DFT results

Sr2MoO4 [#14]; r²SCAN+DMFT on the frontier bands at 600 K; instantaneous local magnetic moment along one axis from DMFT on the frontier bands: 1.99 μ_B
TiTaO4 [#113], bands: r2scan, kelvin: 600; r²SCAN+DMFT on the frontier bands at 600 K; instantaneous local magnetic moment along one axis from DMFT on the frontier bands: 1 μ_B